| formula | symmetry | case | measured | theory | remark | result |
|---|---|---|---|---|---|---|
| SnMgAg$_2$S$_4$ | P$\bar{4}$2m | - | - | AMSET without the carriers' screening of phonons (r2SCAN's bands fitted to HSE06's, with spin-orbit coupling) | - | n-type carrier mobility at 600 K computed with AMSET 68 cm² V⁻¹ s⁻¹; peak n-type thermoelectric power factor S²σ at 600 K from AMSET 6.5 μW/(cm K²); S (AMSET, n$_e$ = 10¹⁹ cm⁻³, T = 600 K) -233 μV/K; ZT at optimal n-type doping (T = 600 K, assumed κ$_L$) 0.27; AMSET electron mobility along the second-best axis at 600 K 71 cm² V⁻¹ s⁻¹; inverse electron lifetime due to polar phonons in the impurity-free crystal at 600 K 90.1 per ps |
| CdCu$_2$GeSe$_2$S$_2$ | Pmn2$_1$ | - | - | r²SCAN | - | average volume per atom 21.4 Å3/atom |
| Ru$_2$NdB$_2$ | Fddd | spin-orbit: if heavy | - | r2SCAN with the coupling to phonons | - | electronic heat capacity coefficient calculated with r2SCAN, after any correction for spin-orbit interaction 6.69 mJ/(mol K²) |
| Cr$_2$Sr$_3$S$_6$ | R$\bar{3}$c | - | - | HSE | - | computed direct gap E$_g$^dir 2.16 eV |
| Sc10In3Te3 | P-62m | - | - | r²SCAN | - | average volume per atom 23.2 Å3/atom |
| Tm$_2$SrO$_4$ | Pnma | - | - | HSE | 4f levels left out | computed direct gap E$_g$^dir 5.39 eV |
| YAl3Ge3 | R-3 | (0001) surface | - | r²SCAN | - | specific surface energy 0.91 J m⁻² |
| Y$_2$BaSe$_3$ | P$\bar{3}$m1 | - | - | r²SCAN | - | average volume per atom 27.2 Å3/atom |
| CuV$_{12}$Ge$_3$ | Pmmm | - | - | r2SCAN, with independent particles | - | k (film, λ = 365 nm) 3.25; 365 nm refractive index (RI) of the film 2.49 |
| Ca4ZrN4 | P-1 | - | - | HSE | - | computed direct gap E$_g$^dir 2.25 eV |
| alpha-quartz BeF$_2$ | - | - | - | r²SCAN | - | lattice thermal conductivity along the most conductive direction at 300 K (BTE, r2SCAN) 3.57 W/m-K; r2SCAN isotope effect P = (κ$_{pure}$ − κ$_{nat}$)/κ$_{nat}$ on the lattice thermal conductivity at 300 K 0 % |
| ZrAg$_2$Sr$_2$S$_5$ | C2/m | - | - | r²SCAN | - | E$_{form}$ -1.56 eV per atom |
| Ir$_2$ScB$_2$ | I4/mmm | - | - | r²SCAN | - | TDDFT absorption depth at 30.4 nm 9.3 nm; TDDFT absorption depth at 58.4 nm 6.7 nm; 30.4 nm reflectivity calculated with time-dependent DFT 3.85 %; 58.4 nm reflectivity calculated with time-dependent DFT 21.1 % |
| Ga$_2$InN$_3$ | Cmc2$_1$ | - | - | r²SCAN | - | lattice thermal conductivity along the most conductive direction at 300 K (BTE, r2SCAN) 68.89 W/m-K |
| KMgAsO4 | Pna21 | (100) surface | - | r²SCAN | - | specific surface energy 0.45 J m⁻² |
| ordered CuIn$_{0.5}$Ga$_{0.5}$Te$_2$ (101) | I$\bar{4}$ | - | - | r2SCAN+rVV10 | - | specific surface energy 0.53 J m⁻² |
| Mo$_2$Ba$_3$O$_9$ | R$\bar{3}$c | - | - | HSE | - | average volume per atom 14.8 Å3/atom |
| CuGaTeS | Cc | temperature: 600, bands: hse06, carriers: electrons, doping: 19 | - | r2SCAN's bands fitted to HSE06's (with spin-orbit coupling) | - | band-gap energy of the bands employed, from HSE06 with spin-orbit coupling (SOC) 1.62 eV |
| HgCu$_2$SiTe$_3$S | Cm | - | - | r²SCAN | - | average volume per atom 25.7 Å3/atom |
| UCaSr$_2$O$_6$ | P2$_1$/c | - | - | r²SCAN | - | largest principal value of the lattice thermal conductivity tensor at 300 K calculated with the r²SCAN functional 3.23 W/m-K |
| sulvanite-type TaCu$_3$Te$_4$ | - | - | - | r²SCAN | - | computed direct gap E$_g$^dir 1.78 eV |
| CdGe$_2$O$_5$ | P$\bar{1}$ | - | - | HSE | - | average volume per atom 11.3 Å3/atom |
| IrLaAs | I4$_1$md | - | - | GGA-PBEsol | - | ρ(300 K) 132.2 μΩ·cm |
| Ba$_5$As$_2$O$_2$ | P4/mmm | - | - | r²SCAN | - | electronic dielectric permittivity ε$_{el}$ (r2SCAN meta-GGA) 7.10 |
| Bi$_3$Se$_4$ | R$\bar{3}$m | - | - | optB88-vdW | - | mass density 7.52 g cm⁻³; formation energy ΔE$_{cp}$ relative to the most competing phases 54 meV atom⁻¹; electronic DOS g(E$_F$) 0.38 per eV per atom |
| 1T-TiS2 | P-3m1 | - | density = 3.22 g/cm³ (293 K), cohesive energy = 4.94 eV per atom (heats of formation) | r2SCAN+rVV10 | - | mass density 3.21 g cm⁻³; formation energy ΔE$_{cp}$ relative to the most competing phases -28 meV atom⁻¹; atomization energy per atom 5.20 eV per atom |
| SmAgSe2 | P-421m | - | - | r²SCAN | - | average volume per atom 25.8 Å3/atom |
| wurtzite-stannite CdCu$_2$SiS$_4$ | - | bands: hse06, direction: fastest, kelvin: 300, field: 100, length: 50, alpha: 1.29 | - | ensemble Monte Carlo (on r2SCAN's valleys corrected by HSE06, with an input set by hand) | with an input chosen by hand | peak electron drift velocity 1.53 10⁷ cm/s; electric field to reach 90% of the maximum electron drift velocity 43 kV/cm; electron peak-velocity field 61 kV/cm; (v$_{peak}$ − v$_d$(2E_peak))/v$_{peak}$ for electrons 24 %; electron v$_d$ (100 kV/cm) 1.29 10⁷ cm/s; mean electron energy ⟨E⟩ (F = 100 kV/cm) 0.444 eV |
| Cu$_4$Sm$_3$Ge$_4$ | Immm | - | - | r²SCAN | - | mass density 8.26 g cm⁻³; formation energy ΔE$_{cp}$ relative to the most competing phases -1 meV atom⁻¹; electronic DOS g(E$_F$) 0.20 per eV per atom |
| BiTaO4 | Pnna | - | - | r2SCANh | - | ε$_{inf}$ 5.05; minimum optical phonon frequency at q = 0 30 1/cm; frequency of the highest optical mode at the Γ point (LO–TO splitting included) 918 1/cm |
| La2MnPd9 | P4/mmm | - | - | r2SCAN, Reuss's bound at 300 K | - | r2SCAN Reuss-averaged bulk modulus at 300 K 119.4 GPa |
| Ni5SiB | P4/mmm | - | - | r²SCAN | - | average volume per atom 9.9 Å3/atom |